Computed values

Calculations on the band of the antisymmetric Si-O stretch of O bonded to Mg and two Si (mixed with the bend of OH bonded to Si; 2 modes per cell) at the reacting site before the step Mg-O-H* + HfCl4 → Mg-O-HfCl3* + HCl (earlier: MgCp2 binds at O-H and loses Cp as CpH, then H2O replaces the grafted group's Cp with OH, releasing CpH) on α-cristobalite SiO₂(101) surface with 4.9 single silanol groups per nm² (1.6 nm² surface cell) with DFT (PBEsol) (remark: not checked against measurements; other bonds also changed, which the equation doesn't show) yield an infrared intensity (per cell, field normal to the surface) of 35 km/mol.